First-principles data

- an O vacancy near the interface of amorphous HfO2 on amorphous InGaZn4O7, 0.8 Å into the amorphous HfO2 from interface 2, total charge 0, reaction: the O vacancy + H2 → 2 H on its cations: HSE06 hybrid DFT (remark: one path at one site in one model; may include a change elsewhere in the stack; not checked against measurements) reverse activation energy 1.14 eV
- otherwise H-covered Si(110), reaction SiH2CH3* + H* → SiH2* + CH4(g) (elimination from an adsorbed fragment; the group's CH3 leaves with the other site's H) at two bonded surface atoms (Si-SiH2CH3 and Si-H), 1.25 nm² cell: HSE06-D3(BJ)//r2SCAN+rVV10 with a ωB97M-V cluster correction (remark: not checked against measurements; the path's product lies well above the lowest) reverse activation energy relative to the adsorbed products 0.54 eV
- α-cristobalite SiO2(101) with 4.9 Si-H per nm², etch step (*O)3SiH + HF(g) + NH3(g) → (*O)3SiF + H2(g) + NH3(g) (HF replacing H, with NH3 as the proton's relay), 1.63 nm² cell: HSE06-D3(BJ)//r2SCAN+rVV10 (remark: r2SCAN+rVV10 missed its lab check on barriers; a higher saddle may lie on the way; the saddle covers only a later part of the step; the saddle covers only part of the step) reverse activation energy relative to the adsorbed products 1.44 eV
- Si dangling bond, Si_3 backbonds, near the SiO2/Si0.75Ge0.25(001) interface with Si0.75Ge0.25 pseudomorphic to Si, 0.8 Å into the Si0.75Ge0.25 from interface 2, total charge 0, reaction: Si-H → bare Si + H on a nearby anion: r2SCAN meta-GGA (remark: one path at one site in one model; the end is hardly a minimum; the same calculation in HSE06 missed its lab check) reverse activation energy 0.03 eV, reaction energy, ΔE 2.76 eV
- near-interface Ge dangling-bond defect backed by one Ge and two Si at SiO2 on relaxed Si0.25Ge0.75(001), 1.4 Å into the Si0.25Ge0.75 from interface 1, total charge +1, reaction: Ge-H + H on an anion → bare Ge + H2: HISS (remark: one path at one site in one model; the same calculation in HSE06 missed its lab check) reverse activation energy 0.45 eV
- (0001) surface of β-Si3N4 with 6.0 NH2 nm⁻² and 6.0 NH nm⁻², etch step (*N)2(*NH)Si(NH2) + HI(g) → (*N)2(*NH)SiI + NH3(g) (HI replacing NH2), cell area 1.50 nm²: RPBE//r2SCAN+rVV10 (remark: r2SCAN+rVV10 missed its lab check on barriers; a higher saddle may lie on the way; the saddle covers only a later part of the step; the saddle covers only part of the step; the saddle may be that of another motion) reverse activation energy from the adsorbed products 1.34 eV
- threefold-coordinated Si atom with one dangling bond and three Si neighbours, near the interface between Al2O3 and Si(001), 0.9 Å into the Si from interface 1, the upper (001) face of Si against Al2O3, total charge 0, reaction: Si-H → bare Si + H in a nearby bond: r2SCAN meta-GGA (remark: one path at one site in one model; the products have a lower arrangement; the same calculation in HSE06 missed its lab check) reverse activation energy 0.46 eV, reaction energy, ΔE 1.44 eV
- a Si dangling bond (backed by one Ge, one O and one Si) near the interface of HfO2/SiO2 on Si0.75Ge0.25(001) strained to Si, 0.6 Å into the Si0.75Ge0.25 from interface 1, the upper (001) face of Si0.75Ge0.25 against SiO2, total charge +1, reaction: Si-H + H on an anion → bare Si + H2: HISS (remark: one path at one site in one model; the same calculation in HSE06 missed its lab check) reverse activation energy 0.24 eV
- N3≡Ga• dangling bond near the Si3N4/GaN(1-100) interface, 0.7 Å into the GaN from interface 1, total charge 0, reaction: Ga• + H2 → Ga-H + H: HSE06 hybrid DFT (remark: one path at one site in one model; the end was held apart, and is no minimum; a doubtful saddle; no saddle lies above both ends; not checked against measurements) reverse activation energy 0.00 eV
- bare anatase TiO2(001), etch step CH3F(g) → CH3 (on 1 O) + F (on 1 Ti) (CH3F breaking its C-F bond), cell area 1.28 nm²: rev-vdW-DF2//r2SCAN+rVV10 (remark: not checked against measurements; a higher saddle may lie on the way; the saddle covers only a later part of the step; the saddle covers only part of the step) reverse activation energy 2.94 eV
- DB_As (back bonds to 2 Ga + 1 Al) near the Al2O3/GaAs interface on the As-terminated (001) face of GaAs, 1.0 Å into the GaAs from interface 2, the lower As-terminated (001) face of GaAs against Al2O3, total charge 0, reaction: As-H → bare As + H in a nearby bond: r2SCAN meta-GGA (remark: one path at one site in one model; the bonds that change differ from those named; the products have a lower arrangement; not checked against measurements) reverse activation energy 0.47 eV, reaction energy, ΔE 1.12 eV
- defect-free O site near the all-amorphous interface of SiO2 on InGaZnO4, 6.4 Å into the amorphous InGaZnO4 from interface 1, total charge +1, reaction: O-H → H on another O, sought towards the channel's middle: HISS (remark: one path at one site in one model; not checked against measurements) reverse activation energy 0.38 eV
- O vacancy near the amorphous Al2O3/amorphous InGaZn4O7 interface, 2.6 Å into the amorphous InGaZn4O7 from interface 2, total charge 0, reaction: the O vacancy + H2 → 2 H on its cations: RPBE (remark: one path at one site in one model; not checked against measurements) reverse activation energy 1.09 eV
- V_N near the Si3N4/Al0.25Ga0.75N interface on the polar faces of Al0.25Ga0.75N, 3.9 Å into the Al0.25Ga0.75N from interface 1, the metal face, (0001), of Al0.25Ga0.75N against Si3N4, total charge +2, reaction: H in the N vacancy → the vacancy + H on a nearby anion: HISS (remark: one path at one site in one model; the products have a lower arrangement; not checked against measurements) reverse activation energy 0.98 eV, reaction energy, ΔE 1.57 eV
- Re(0001) with 1.0×10¹⁴ cm⁻² F adsorbed on the terrace, etch step *ReO3 + *F → ReO3F(g) (the Re is an adatom, and takes F from the terrace), cell area 1.05 nm²: RPBE//r2SCAN+rVV10 (remark: not checked against measurements; the product is barely a minimum) reverse activation energy from the adsorbed products 0.03 eV
- (2×1)-reconstructed Si0.5Ge0.5(100) surface with each dimer atom terminated by one chlorine atom, etch step (*Ge)SiCl3 + *Ge-Cl → *Ge-*Ge + SiCl4(g), where the two that stay were already bonded before the step (SiCl4 leaving, with a neighbour's Cl; once the site has reacted with 2 HCl), scission of the 2.43 Å bond at the Si with starting bonds Si-Cl 2.03, 2.03, 2.04 Å and Si-Ge 2.43 Å, in-plane cell area 1.22 nm²: r2SCAN+rVV10 (remark: this method missed its lab check on barriers; includes the strain of a crowded layer; may include the relief of strain in an etched pit; one random arrangement of the alloy) reverse activation energy relative to the adsorbed products 0.92 eV